Formula, Space group, Case, Theory, Remark, ΔE_sub [eV]
Cs2AgNbS4 (cesium silver niobium sulfide), P-1, "gold dopant on a silver site (Au_Ag), 1 out of 4", HSE06 hybrid DFT, -, 0.38
Rb2MgMnF6 (rubidium magnesium manganese fluoride), Fm-3m, "gold dopant on a magnesium site (Au_Mg), 1 out of 4", r2SCAN meta-GGA, -, 8.72
MoAl5, R-3c, "Zn substituting for Mo, 1 in 8", MS-PBEl, doubtful: it includes the strain energy of another functional's geometry, 2.68
ordered Mg0.375Cd0.625Te, Pm, "arsenic dopant on a tellurium site (As_Te) (site 4 of 8), 1 out of 16", MS0, doubtful: it includes the strain energy of another functional's geometry, 1.84